Calculated properties

According to HSE06+rVV10 on r2SCAN+rVV10 geometries, one Y atom on free-standing monolayer 1H-MoSe2 with a vacancy of one Mo and all its six Se neighbours (remark: not checked against measurements; the empty opening is metastable; leaving the opening costs more; this method shows no barrier at that structure) has a trans-sheet penetration energy barrier measured from the as-landed position of -0.05 eV.

At the r2SCAN+rVV10 level, one F atom on a free-standing h-BN sheet, one layer thick, with a Stone–Wales bond-rotation defect (relaxed defect has inequivalent sides, one taken as the top) (remark: r2SCAN+rVV10 missed the one such barrier measured; bonds of the sheet break open; the atom heals the defect) shows a penetration barrier from the landing site, approaching from above of 3.49 eV, a penetration barrier from the landing site, approaching from below of 3.49 eV, a TS energy for crossing the sheet (free-atom reference) of 0.03 eV, an energy relative to ½ F₂ at the transition state for passing through of 0.87 eV and a penetration TS energy referenced to an adatom on the defect-free sheet of 1.65 eV.

According to RPBE on r2SCAN+rVV10 geometries, In adatom on freestanding perfect graphene, biaxially stretched by 4% (remark: not checked against measurements) has a trans-sheet penetration energy barrier measured from the as-landed position of 10.66 eV.

At the HSE06+rVV10 on r2SCAN+rVV10 geometries level, isolated Pb atom on defective free-standing ML 1T-ZrS₂ (one V_S, upper S sublayer) (remark: not checked against measurements) shows an energy barrier for penetration through the sheet from above, measured from the landing site of 3.57 eV and an energy barrier for penetration through the sheet from below, measured from the landing site of 2.52 eV.

At the r2SCAN+rVV10 level, one Hf atom on a free-standing GaSe monolayer missing one Se atom from its upper face (remark: not checked against measurements; a trap on the path costs more to leave; from below, a trap on the path costs more to leave; the highest hop lies on one face, not in the crossing; assumes that the spin changes freely; leaving the opening costs more) shows an energy barrier for penetration through the sheet from above, measured from the landing site of 2.27 eV and an energy barrier for penetration through the sheet from below, measured from the landing site of 0.06 eV.

At the RPBE on r2SCAN+rVV10 geometries level, single Cs atom on freestanding 1T-HfSe₂ monolayer with two Se vacancies at nearest sites on opposite faces (remark: not checked against measurements; the empty opening is metastable) shows a trans-sheet penetration energy barrier measured from the as-landed position of 3.23 eV.

According to HSE06+rVV10 on r2SCAN+rVV10 geometries, one Re atom on free-standing monolayer 1H-MoSe2 with one Se vacancy in the upper face (remark: not checked against measurements; the top is a crossing of two electronic states; from below, a trap on the path costs more to leave; assumes that the spin changes freely) has an energy barrier for penetration through the sheet from above, measured from the landing site of 3.84 eV and an energy barrier for penetration through the sheet from below, measured from the landing site of 0.35 eV.

At the RPBE on r2SCAN+rVV10 geometries level, one V atom on free-standing monolayer GaS with one S vacancy in the upper face (remark: not checked against measurements; a trap on the path costs more to leave; from below, a trap on the path costs more to leave) shows an energy barrier for penetration through the sheet from above, measured from the landing site of 1.56 eV and an energy barrier for penetration through the sheet from below, measured from the landing site of 0.86 eV.

According to r2SCAN+rVV10, one O atom on free-standing graphene with a divacancy whose 4 rim atoms are replaced by O (remark: r2SCAN+rVV10 missed the one such barrier measured; bonds of the sheet break open; a lower site may be missing; only between two bound sites, not for getting free; changing places with one of the sheet's atoms may be far easier; changing places with one of the sheet's atoms is probably far easier) has an energy barrier from its landing spot through the sheet to the opposite side of 1.67 eV.

According to r2SCAN+rVV10, one Sn atom on free-standing monolayer 1H-MoTe2 with one Mo vacancy (remark: not checked against measurements; a trap on the path costs more to leave; leaving the opening costs more) has a trans-sheet penetration energy barrier measured from the as-landed position of 0.54 eV.

At the rev-vdW-DF2 on r2SCAN+rVV10 geometries level, one Se atom on free-standing monolayer 1H-MoS2 with two S vacancies, one in each face and as close as they can be (remark: r2SCAN+rVV10 missed the one such barrier measured; bonds of the sheet break open; only between two bound sites, not for getting free; assumes that the spin changes freely; partly strain, at r2SCAN+rVV10's lattice constant) shows an energy barrier from its landing spot through the sheet to the opposite side of 3.76 eV.

At the r2SCAN+rVV10 level, one Nb atom on free-standing monolayer 1T-HfSe2 with two Se vacancies, one in each face and as close as they can be (remark: not checked against measurements; the empty opening is metastable) shows a trans-sheet penetration energy barrier measured from the as-landed position of 1.36 eV.